Simulation summary

According to r²SCAN+rVV10, the reaction O-Al(NMe2)2* + H2O → O-Al(NMe2)(OH)* + HNMe2 (co-reactant's ligand exchange; following O-H* + Al(NMe2)3 → O-Al(NMe2)2* + HNMe2; the grafted Al is bonded to one O and one OH of the surface) on hydroxylated α-cristobalite SiO2(101) (single silanols, 4.9 OH/nm²) (lateral cell size 1.63 nm²) (remark: not checked against measurements; includes a rearrangement of the surface) has an adsorption energy prior to reaction (negative values indicate binding) of -0.86 eV.
According to HSE06-D3(BJ)//r²SCAN+rVV10, the etch step (*Ge)2(*GeF)GeF + HCl(g) → (*Ge)2GeClF + *GeHF (HCl breaking the Ge-Ge dimer bond) on Ge(100)-(2×1):F with one F per dimer atom (1.28 nm² slab model) (remark: not checked against measurements) has a pre-reaction adsorption energy (negative = favorable) of -0.29 eV and a ΔE_rxn from isolated reactants to product of -0.96 eV.
At the HSE06-D3(BJ)//r²SCAN+rVV10 with a ωB97M-V cluster correction level, the etch step (*Si)(*SiH)2Si• + PF5(g) → (*Si)(*SiH)2SiF + PF4(g) (the dangling bond taking F from PF5) on Si(110) surface with each topmost Si atom bonded to one H atom (1.25 nm² slab model) (remark: not checked against measurements) shows a pre-reaction adsorption energy (negative = favorable) of -0.08 eV, an energy of the separated products relative to the separated reactants of -0.21 eV, an E(adsorbed products) − E(separated reactants) of -0.48 eV and a desorption energy E_des of the volatile product of 0.28 eV.